With r2SCAN+rVV10, we obtain for TlAgI2 (space group I4/mcm, No. 140) a static dielectric constant of 17.0. With r2SCAN, we obtain for beta-digallium triselenide a static dielectric constant of 10.5. With r2SCAN, we obtain for NaAgI2 (space group Pmn21, No. 31) a static dielectric constant of 5.1. With HSE06, we obtain for LiBeP (space group P4/nmm) a static dielectric constant of 14.3. Calculations on ScSbO3 (space group Pnma, No. 62) with r2SCAN yield a static dielectric constant of 29.5. Calculations on Bi(CO3)F (space group Amm2) with HSE06 yield a static dielectric constant of 22.3. With r2SCAN+rVV10, we obtain for lead diiodide (space group Pnma, No. 62) a static dielectric constant of 23.4. Experimentally, PbI2 (P-3m1) has a static permittivity of 20.8 (at 0.5 to 1 MHz). Calculations on KCaCoH6 (space group F-43m, No. 216) with r2SCAN yield a static dielectric constant of 9.5. With r2SCAN, we obtain for Al2BP2O8(PO4) (space group I-4, No. 82) a static dielectric constant of 4.2. With r2SCAN, we obtain for Na2LiB3O6 (space group C2/c, No. 15) a static dielectric constant of 7.0. Calculations on ordered K0.5Li0.5PO3 (space group P21/c, No. 14) with r2SCAN+rVV10 yield a static dielectric constant of 5.8. With r2SCAN, we obtain for Li2PoF6 (space group P-31m, No. 162) a static dielectric constant of 9.6. Calculations on Ca2ScNbO6 (space group C2/m, No. 12) with r2SCAN yield a static dielectric constant of 59.0. With PBEsol, we obtain for Sb2SeS2 (space group P21/m, No. 11) a static dielectric constant of 76.6. With r2SCAN, we obtain for BiB3O6 (space group R3) a static dielectric constant of 7.0. Experiment gives BiB3O6 (α, C2) a static permittivity of 12 (single crystal, 298 K, component eps11, constant stress). Calculations on Ca7Mg5Te4O24 (space group P1, No. 1) with r2SCAN yield a static dielectric constant of 14.1. Calculations on SrBiO2Cl (space group Cmcm, No. 63) with HSE06 yield a static dielectric constant of 15.7. Calculations on ordered K0.5Na0.5AgCl2 (space group P4/mmm, No. 123) with r2SCAN yield a static dielectric constant of 15.1. With r2SCAN+rVV10, we obtain for NaBaP (space group P4/nmm, No. 129) a static dielectric constant of 21.0. With r2SCAN+rVV10, we obtain for LaZnAsTe (space group R3m, No. 160) a static dielectric constant of 26.5. Calculations on KBSe2 (space group C2/c, No. 15) with r2SCAN+rVV10 yield a static dielectric constant of 8.5. With r2SCAN, we obtain for dilithium peroxide (space group Pmmn, No. 59) a static dielectric constant of 8.7. Calculations on sodium yttrium tetrafluoride (space group P3, No. 143) with r2SCAN+rVV10 yield a static dielectric constant of 8.5. With r2SCAN, we obtain for CsTlO2 (space group I4/mcm, No. 140) a static dielectric constant of 12.4. Calculations on Rb2HgSnSe4 (space group I-42m, No. 121) with r2SCAN yield a static dielectric constant of 9.8. With r2SCAN+rVV10, we obtain for CaNbVO6 (space group P1, No. 1) a static dielectric constant of 21.2. With r2SCAN+rVV10, we obtain for antimony sulfide iodide (space group P3m1, No. 156) a static dielectric constant of 52.4. Experimentally, SbSI (phase not stated) has a static permittivity of 2000 (273 K, at 100 kHz). With r2SCAN, we obtain for NaBeN (space group Cmce, No. 64) a static dielectric constant of 8.7. With r2SCAN, we obtain for TlAu(CN)4 (space group C2/m, No. 12) a static dielectric constant of 8.6. Calculations on Ca2AlAsO6 (space group P21/c, No. 14) with r2SCAN yield a static dielectric constant of 16.5. Calculations on orthorhombic lanthanum yttriate with r2SCAN yield a static dielectric constant of 39.8. In the lab, LaYO3 (Pnma) shows a static permittivity of 29 (film, La2O3 and Y2O3 combined 1:1). Calculations on Rb6ZnTe4 (space group P63mc) with r2SCAN+rVV10 yield a static dielectric constant of 7.0.